Simulation summary

1. a-Al$_{0.31}$Ta$_{0.26}$Hf$_{0.23}$La$_{0.2}$O$_{1.88}$: r2SCAN (remark: a learned potential made the glass) ε$_{s}$ 16.3